Simulation summary

C2H6 adsorbed on bare monoclinic HfO2(001), coverage 0.95 per nm², intact
functional: RPBE-D3//r²SCAN+rVV10
remark: the surface is metastable, as it has a lower form
adsorption energy, negative when adsorption is favourable: -0.23 eV

Al(CH3)Cl2 on Al-terminated Ni2Al3(10-11)
functional: r²SCAN+rVV10//rev-vdW-DF2
remark: the same calculation in rev-vdW-DF2 missed its lab check
surface binding energy of the adsorbate, Eb (negative if bound): -2.47 eV
formation energy (reference phases: Al(s), CH4(g), HCl(g), H2(g)): -4.02 eV